| Formula | Space group | System | Method | Result |
|---|---|---|---|---|
| Ni3Cu2Al (0001) surface | P-3m1, No. 164 | thickness t = 6.2 Å | GGA-PBEsol | work function 5.05 eV |
| SrPbCa2Zn2S6 | Amm2, No. 38 | - | TASK | calculated band gap 3.50 eV |
| InGa4N2As3 (11-20) surface | R3m, No. 160 | thickness t = 7.4 Å | GGA-PBEsol | surface energy 0.05 J/m2 |
| Ta3Bi2S6 | P63/mcm | Fe substituting for Bi, 1 in 8 | GGA-PBEsol | density of states within about 0.4 eV of the Fermi level 0.368 states/eV per atom; spin polarisation near the Fermi level -15.11 %; net spin moment of the cell 2.329 μB; largest spin moment on one atom 2.273 μB |
| MnRh2Al | Fm-3m, No. 225 | Co-on-Mn substitution (Co_{Mn}), 1 of 8 replaced | r²SCAN | density of states within about 0.4 eV of the Fermi level 0.466 states/eV per atom; spin polarisation near the Fermi level 50.06 %; net spin moment of the cell 34.87 μB; largest spin moment on one atom 3.869 μB |
| YMoN3 (100) surface | Ama2, No. 40 | thickness t = 7.4 Å | HSE | electron affinity 2.25 eV |
| Au5Cu | Cmmm | (100) surface, 9.8 Å film | EAM (force field) | surface energy 1.32 J/m2 |
| Sr2Fe3O3Se2 | Pbam | Sb substituting for Se, 1 in 8 | r²SCAN | density of states within about 0.4 eV of the Fermi level 0.254 states/eV per atom; spin polarisation near the Fermi level -54.82 %; net spin moment of the cell 47.84 μB; largest spin moment on one atom 3.496 μB |
| La4SnPTe2 | P2/m, No. 10 | neutral Te on the Sn site (Te_{Sn}), supercell size: 32 atoms, reference: pure elements | r²SCAN | defect formation energy -1.87 eV |
| ordered Mg2Sn1.5Ge1.5O8 | P3m1, No. 156 | - | evGW0@r2SCAN | calculated widest gap near the Fermi level 5.023 eV; calculated gap between filled and empty levels 5.023 eV |
| La5Si2Te | Fmmm | neutral Te vacancy, 32-atom cell | HSE | density of states within about 0.4 eV of the Fermi level 0.870 states/eV per atom |
| ZnIn2S4 | P-42m, No. 111 | - | r²SCAN | elastic Debye temperature 274.3 K |